{"formula": "3C-SiC", "case": "P–vacancy defect pair (P_Si–V_C), 3C polytype, charge +2, spin 1/2, about C3v symmetry, nucleus: C with 4 Si at 1.84 to 1.91 Å, 4.87 Å from the atom with the most spin, mean of 3 alike", "xc": "r²SCAN on HSE06 geometries", "remark": "in a test radical the isotropic part was over 25% off the all-electron value", "isotropic ¹³C hyperfine coupling a [MHz]": 12.5, "axial ¹³C hyperfine coupling b (A∥ = a + 2b) [MHz]": 3.50}